crystal & symmetry & system & measured & theory & result \\
\hline
Mn2S3 & #167 & -1.5% biaxial strain in the (0001) plane, other dimensions held & - & PBEsol & average nearest-neighbor distance 2.244 Å; minimum first-shell coordination distance d_min of Mn 2.244 Å; longest Mn bond length in the first coordination shell 2.287 Å \\
FeCoPtMn5 & Pmm2 & on the lattice of FeCoPtNi5 & - & r2SCAN & net spin moment 2.4 μB per atom \\
AcCd2BiO6 & R3 & -1.2% biaxial strain in the (0001) plane & - & HSE06 & cell length a 5.766 Å; c-axis lattice parameter 15.72 Å; density ρ 8.329 g/cm^3; average nearest-neighbor distance 2.160 Å; minimum first-shell coordination distance d_min of Ac 2.405 Å; longest Ac bond length in the first coordination shell 2.585 Å \\
YGa12 & Fm-3m & - & - & r2SCAN & Hill-averaged Poisson ratio 0.316; polycrystalline longitudinal sound velocity 4.192 km s⁻¹; transverse elastic wave velocity in the polycrystal 2.174 km s⁻¹; elastic Debye temperature θD 257.2 K \\
GdSiO & C2/m & - & - & HISS & largest on-site spin moment 6.855 μ_B \\
Hg2Cd6S7Se & P3m1 & +2% biaxial strain in the (11-20) plane & - & Stillinger-Weber (force field) & strain energy 7.630 meV atom⁻¹; average in-plane normal stress (+ tensile, − compressive) 2.380 GPa \\
YPd & #221 & - & YPd (phase not stated): formation enthalpy -190 kJ/mol (298 K, high temperature calorimetry) & r2SCAN & ΔHf -0.9 eV/atom \\
AlSiSb & #156 & - & - & r2SCAN & cell length a 4.186 Å; c-axis lattice parameter 10.40 Å; density ρ 3.720 g/cm^3; average nearest-neighbor distance 2.546 Å; minimum first-shell coordination distance d_min of Si 2.464 Å; longest Si bond length in the first coordination shell 2.605 Å \\